Crystal, Symmetry, System, Method, Remark, Result
bilayer of a-HfO2 on top of a-SiO2, -, Hf atom (bonded to 6 O at 2.00 to 2.32 Å; 0.0 Å from the defect's centre; 2.0 Å into the amorphous HfO2 from the interface) at a regular Hf atom (as a self-trapping site) (charge -2; 2.0 Å into the amorphous HfO2 from the interface) in a stack, PBEsol ΔSCF on HSE06 geometries, atoms' shifts narrowly missed their lab check; one small model of the interface; includes a wider rearrangement of the stack; the frozen core made Hf's shifts 21% too large in test molecules, core-level Hf 4f binding-energy shift (relative to the same atom without the defect) -1.72 eV; initial-state part of the Hf 4f shift (relative to the same atom without the defect) -0.99 eV; final-state (screening) part of the Hf 4f shift (relative to the same atom without the defect) -0.73 eV
m-hafnium oxide, -, "In on the Hf site neighboring F on the O site, charge 0, on the O site with 3 Hf at 2.04 to 2.14 Å, atom: Hf with 6 O at 2.05 to 2.19 Å and 1 F at 2.15 Å, 2.1 Å from the defect", r2SCAN ΔSCF, "such values missed their lab check, which had only other elements; the frozen core may make Hf's shifts 10 to 20% too large", core-level Hf 4f binding-energy shift (relative to the perfect crystal) 0.32 eV; initial-state part of the Hf 4f shift (relative to the perfect crystal) 0.29 eV; final-state (screening) part of the Hf 4f shift (relative to the perfect crystal) 0.03 eV
α-quartz silica, P3221, "Hf on the Si site neighboring F on the O site, charge -1, atom: Hf with 3 O at 1.95 to 2.00 Å and 1 F at 1.97 Å, part of the defect", r2SCAN ΔSCF, "such values missed their lab check, which had only other elements; the frozen core may make Hf's shifts 10 to 20% too large", core-level Hf 4f binding-energy shift (relative to Hf on Si's site at charge 0) -1.55 eV; initial-state part of the Hf 4f shift (relative to Hf on Si's site at charge 0) -1.30 eV; final-state (screening) part of the Hf 4f shift (relative to Hf on Si's site at charge 0) -0.25 eV
a-HfO2-coated WSe2 monolayer, -, Hf atom (bonded to 7 O at 2.07 to 2.36 Å; 6.6 Å into the amorphous HfO2 from the interface) in a stack, HSE06 ΔSCF on HSE06+D3(BJ) geometries, atoms' shifts narrowly missed their lab check; one small model of the interface; the frozen core made Hf's shifts 21% too large in test molecules, core-level Hf 4f binding-energy shift (relative to the mean line inside the amorphous HfO2) 0.23 eV
amorphous HfO2 sandwiched between TiN(001) electrodes with 5.2 additional O atoms/nm², -, Hf atom (bonded to 7 O at 2.09 to 2.23 Å and 1 N at 2.66 Å; 2.6 Å into the amorphous HfO2 from the electrode's outer plane) in a stack, r2SCAN ΔSCF, "atoms' shifts narrowly missed their lab check; one small model of the interface; the stack has a lower, rebuilt form; the shift's zero is unsure by a few tenths of an eV; the frozen core made Hf's shifts 21% too large in test molecules", core-level Hf 4f binding-energy shift (relative to the mean line 3 to 5.5 Å from the metal in the amorphous HfO2) -0.08 eV
bilayer of a-HfO2 on top of a-Al2O3, -, Hf atom (bonded to 5 O at 2.01 to 2.26 Å; 2.0 Å from the defect's centre; 2.1 Å into the amorphous HfO2 from the interface) at an O vacancy (charge +1; spin moment 1 μB; 3.1 Å into the amorphous HfO2 from the interface) in a stack, HSE06 ΔSCF, atoms' shifts narrowly missed their lab check; one small model of the interface; the mean of any spin-split line; the frozen core made Hf's shifts 21% too large in test molecules, core-level Hf 4f binding-energy shift (relative to the mean line inside the amorphous HfO2 without the defect) 0.12 eV
orthorhombic-phase (100) Hf0.5Zr0.5O2 on top of a-SiO2, -, Hf atom (bonded to 7 O at 2.05 to 2.27 Å; 2.7 Å from the defect's centre; 4.0 Å into the orthorhombic Hf0.5Zr0.5O2 from the interface) at interstitial H (charge +1; 4.0 Å into the orthorhombic Hf0.5Zr0.5O2 from the interface) in a stack, r2SCAN ΔSCF on HSE06 geometries, atoms' shifts narrowly missed their lab check; one small model of the interface; the alloy is an ordered stand-in; the frozen core made Hf's shifts 21% too large in test molecules, core-level Hf 4f binding-energy shift (relative to the mean line inside the orthorhombic Hf0.5Zr0.5O2 without the defect) 0.19 eV
ordered Hf0.5Zr0.5O2, Pc, "Ga on the Hf site neighboring F on the O site, polar orthorhombic phase, Hf and Zr in alternate (001) planes, charge 0, on the O site with 2 Hf at 2.04 to 2.13 Å and 1 Zr at 2.17 Å, atom: Hf with 1 F at 2.07 Å and 6 O at 2.09 to 2.23 Å, 2.1 Å from the defect", HSE06 ΔSCF on r2SCAN geometries, "such values missed their lab check, which had only other elements; the frozen core may make Hf's shifts 10 to 20% too large", core-level Hf 4f binding-energy shift (relative to the perfect crystal) 0.28 eV
amorphous HfO2 on monolayer MoS2, -, Hf atom (bonded to 6 O at 2.02 to 2.46 Å; 2.1 Å from the defect's centre; 2.0 Å into the amorphous HfO2 from the interface) at an O dangling bond (backed by one Hf) (charge -1; 2.0 Å into the amorphous HfO2 from the interface) in a stack, PBEsol ΔSCF on HSE06+D3(BJ) geometries, atoms' shifts narrowly missed their lab check; one small model of the interface; the frozen core made Hf's shifts 21% too large in test molecules, core-level Hf 4f binding-energy shift (relative to the mean line inside the amorphous HfO2 without the defect) -0.36 eV; initial-state part of the Hf 4f shift (relative to the mean line inside the amorphous HfO2 without the defect) -0.33 eV; final-state (screening) part of the Hf 4f shift (relative to the mean line inside the amorphous HfO2 without the defect) -0.03 eV
GaN(0001)–HfO2 interface structure, -, Hf atom (bonded to 5 O at 2.01 to 2.28 Å and 1 N at 2.25 Å; 1.1 Å into the amorphous HfO2 from the interface at the N face (000-1) of GaN) in a stack, HSE06 ΔSCF, atoms' shifts narrowly missed their lab check; one small model of the interface; the frozen core made Hf's shifts 21% too large in test molecules, core-level Hf 4f binding-energy shift (relative to the mean line inside the amorphous HfO2) -0.20 eV
HfO2/Si(001) interface, -, Hf atom (bonded to 6 O at 1.98 to 2.17 Å; 2.2 Å into the amorphous HfO2 from the interface) in a stack, PBEsol ΔSCF on HSE06 geometries, atoms' shifts narrowly missed their lab check; one small model of the interface; the frozen core made Hf's shifts 21% too large in test molecules, core-level Hf 4f binding-energy shift (relative to the mean line inside the amorphous HfO2) -0.20 eV; initial-state part of the Hf 4f shift (relative to the mean line inside the amorphous HfO2) -0.11 eV; final-state (screening) part of the Hf 4f shift (relative to the mean line inside the amorphous HfO2) -0.09 eV
InGaZnO4, P2/m, "Hf on In's site next to Hf on In's site, Ga and Zn ordered in rows, charge +2, on the In site with 6 O at 2.17 to 2.23 Å, atom: Hf with 7 O at 2.08 to 2.30 Å, part of the defect", HSE06 ΔSCF on r2SCAN geometries, "such values missed their lab check, which had only other elements; the frozen core may make Hf's shifts 10 to 20% too large", core-level Hf 4f binding-energy shift (relative to Hf on Ga's site at charge +1) 0.61 eV